First-principles data

1. triclinic WAl intermetallic in No. 2, at the lattice parameters of WPt: DFT-r2SCAN mean distance to the nearest neighbour 2.674 Å, mean distance from the Al site to its 12 nearest neighbours 2.812 Å
2. orthorhombic Ni$_{2}$AuSn intermetallic in No. 63: DFT-r2SCAN lattice constant a 6.008 Å, lattice constant b 8.895 Å, lattice constant c 4.328 Å, density 12.44 g/cm³, mean distance to the nearest neighbour 2.606 Å